At the rev-vdW-DF2 level, In1 Se1 Te1 Tl1 (Cm, #8) shows a formation energy of -0.4 eV/atom. According to DFT (r2SCAN), Au1 Cs2 F5 (C2/m, #12) has a formation energy of -2.2 eV/atom. At the hybrid DFT (HSE06) level, Cu1 Ni2 O3 (C2/m, #12) shows a formation energy of -1.2 eV/atom. At the DFT (r2SCAN) level, Al1 Fe2 Ir1 Ru1 (I4mm, #107) shows a formation energy of -0.4 eV/atom. At the DFT (r2SCAN) level, Ac2 Mn1 O6 Si1 (Fm-3m, #225) shows a formation energy of -3.2 eV/atom. According to DFT (r2SCAN), Mo1 O6 Pb1 Ra2 (R-3, #148) has a formation energy of -2.4 eV/atom. According to DFT (r2SCAN), I3 La1 (P-6, #174) has a formation energy of -1.8 eV/atom. Measurements on I3 La1 (PuBr3 type, Cmcm) find a formation enthalpy of -700.9 kJ/mol. At the DFT (r2SCAN) level, SrMg (Pm-3m) shows a formation energy of 0.0 eV/atom.